We ran r2SCAN+rVV10 shifted to the HSE06 gap on Ga2AlSb3 (space group I-4m2) and found that its calculated onset energy in excess of the band gap E_g is 0.07 eV, its E_onset (direct absorption, α = 10/μm) is 2.16 eV, its direct-transition absorption coefficient α(589 nm) is 6.8 per μm and its maximum theoretical PV efficiency for a 0.5-micrometer-thick absorber (direct absorption only) is 29.9 %.

When La4SiBiTe2 (space group P2/m) is calculated with r2SCAN+rVV10, the reflectivity (450 nm) is 34 %, the reflectivity (550 nm) is 34 %, the reflectivity (633 nm) is 31 % and the reflectivity (650 nm) is 31 %.

When Na2B29 (space group Imm2) is calculated with r2SCAN, the average Bader volume per Na atom is 7.6 Å3 and the average Bader volume per B atom is 8.1 Å3.

We ran r2SCAN+rVV10 shifted to the HSE06 gap on CaAu2GeSe4 (space group I222) and found that its refractive index at 589 nm for light polarized along a is 3.15, its refractive index along the b axis at 589 nm is 2.84 and its refractive index at 589 nm for light polarized along c is 3.07.

We ran r2SCAN on BaZnIn6 (space group P4/mmm) and found that its nearest-neighbour In–In distance is 2.80 angstrom, its nearest-neighbour Zn–In distance is 2.91 angstrom and its nearest-neighbour Ba–In distance is 3.82 angstrom.

When AuInSn (space group Pnma) is calculated with r2SCAN, the Re ε_r at 633 nm wavelength is -23 and the imaginary part of the dielectric function at 633 nm is 34.

When Na2Hf2SnSe6 (space group C2/m) is calculated with r2SCAN+rVV10, the mean Bader effective charge Q_B of Na is 0.86 e, the mean Bader effective charge Q_B of Hf is 2.10 e, the mean Bader effective charge Q_B of Sn is 0.98 e and the mean Bader effective charge Q_B of Se is -1.15 e.

When beta-Sm(BH4)3 is calculated with r2SCAN (remark: 4f levels left out), the calculated smallest valence-to-conduction band separation at the same k-point is 5.02 eV.

When SrPdAu11 (space group C2/m) is calculated with r2SCAN, the average interband ε₂ between 800 and 2500 nm is 38.

We ran r2SCAN on BaPt2O4 (space group I4_1/a) (remark: elastically unstable) and found that its elastic tensor component C16 is 19.0 GPa.

When ordered Zn3Ga0.5Al0.5 (space group P4/mmm) is calculated with r2SCAN, the nearest-neighbour Zn–Al distance is 2.76 angstrom, the nearest-neighbour Zn–Ga distance is 2.76 angstrom and the nearest-neighbour Zn–Zn distance is 2.76 angstrom.

When AgAu4Zn5 (space group P4/mmm) is calculated with r2SCAN (remark: metallic, and in good metals electrons carry most of the heat), the B/G ratio is 5.78, the longitudinal speed of sound is 3.50 km/s, the S-wave velocity V_S is 1.31 km/s, the average sound velocity is 1.49 km/s, the characteristic Debye temperature Θ is 177 K and the κ_min is 0.55 W/m-K.

When TlMgPuBr6 (space group P-31c) is calculated with r2SCAN+rVV10, the enthalpy of formation is -1.60 eV/atom.

We ran r2SCAN+rVV10 on C12H6Br2Cu2FeN8 (space group C2/c) and found that its hole effective mass at 14° from the c axis is 1.6 m_0, its hole effective mass at 14° from the normal to the bc plane is 7.3 m_0 and its m*_h,b is 15 m_0.

When dysprosium(III) selenide (Dy2Se3) (space group Pnma) is calculated with r2SCAN, the average electron effective mass is 0.43 m_0.

When Mg4Ir2InGe (space group P-6m2) is calculated with r2SCAN, the enthalpy of formation is -0.40 eV/atom.

We ran r2SCAN on CaLaSi (space group Pnma) and found that its D(E_F) is 0.28 per eV per atom.

We ran r2SCAN on Mo3Fe3C (space group Fd-3m) and found that its molybdenum 4d occupation number per atom is 5.2, its occupied Mo 4d band centre relative to E_F is -2.93 eV, its iron 3d occupation number per atom is 6.7, its occupied Fe 3d band centre relative to E_F is -2.79 eV, its carbon 2p occupation number per atom is 3.2 and its occupied C 2p band centre relative to E_F is -5.06 eV.

When Pd4Bi (space group Imma) is calculated with r2SCAN, the enthalpy of formation is -0.13 eV/atom.

When Ta2NbTe6 (space group C2/m) is calculated with r2SCAN+rVV10, the unscreened intraband plasma energy is 2.19 eV, the lowest principal unscreened plasma frequency is 1.21 eV, the lowest-energy plasmon is 18.46 eV, the solar absorptance α_s (opaque) is 59 %, the light transmittance τ_v of a 10 nm layer is 38 % and the width of the photon-energy range with hyperbolic dispersion is 0.00 eV.

When Fe3Au4 (space group I4/mmm) is calculated with r2SCAN, the saturation magnetization is 0.99 T and the spin polarization of the density of states at the Fermi level is -56 %.

We ran r2SCAN on Cu6ZnIn (space group Pmm2) and found that its width of the photon-energy range with hyperbolic dispersion is 0.00 eV and its average interband ε₂ between 800 and 2500 nm is 20.

We ran r2SCAN+rVV10 on Fr2CrAs2 (space group Ibam) and found that its nearest-neighbour Cr–As distance is 2.42 angstrom and its nearest-neighbour Fr–As distance is 3.70 angstrom.

When CaYbHg2Sn2 (space group P3m1) is calculated with r2SCAN, the volume per atom is 26.1 Å^3/atom.

We ran r2SCAN+U on Li2PbUBr8 (space group P-1) and found that its magnetic moment per atom is 0.17 Bohr magnetons per atom.

When Ag2AuSbS4 (space group Pmn21) is calculated with r2SCAN shifted to the HSE06 gap, the static index of refraction (electronic only) is 2.79, the ε_∞ is 7.80, the refractive index at 589 nm is 3.16, the birefringence in the long-wavelength limit is 0.102, the birefringence (λ = 589 nm) is 0.942 and the E_onset (direct absorption, α = 1/μm) is 1.55 eV.

We ran HSE06 on silver hydrogen phosphate (Ag2HPO4) (space group P3_112) and found that its calculated smallest valence-to-conduction band separation at the same k-point is 3.10 eV and its calculated band gap with SOC is 2.89 eV.

When C10H12O4S (space group P2_1) is calculated with r2SCAN+rVV10, the elastic tensor component C44 is 8.8 GPa, the elastic tensor component C55 is 6.9 GPa, the elastic tensor component C66 is 8.3 GPa, the elastic tensor component C15 is 2.9 GPa, the elastic tensor component C25 is -1.0 GPa and the elastic tensor component C35 is 2.3 GPa.

When CsK2CdH5 (space group I4/mcm) is calculated with r2SCAN, the electron DOS mass m_de is 1.6 m_0, the effective density of states in the conduction band at 300 K is 5e+19 cm⁻³, the energy offset of the second conduction band from the first is 0.04 eV, the m_h is 1.4 m_0, the valence band DOS mass is 1.7 m_0 and the effective density of states in the valence band at 300 K is 5.6e+19 cm⁻³.

When Ti4Mn3Ir (space group Pmmm) is calculated with r2SCAN, the (ρλ)_max (worst transport axis) is 15.6 ×10⁻¹⁶ Ω m² and the transport spin polarization is -24 %.

We ran r2SCAN + spin-orbit coupling on Fr2TlNbO4 (space group I-4) and found that its r2SCAN+SOC band gap is 2.75 eV.

We ran r2SCAN on CaScPt2Zn (space group I-4m2) and found that its Re ε_r at 633 nm wavelength is 0.55 and its imaginary part of the dielectric function at 633 nm is 10.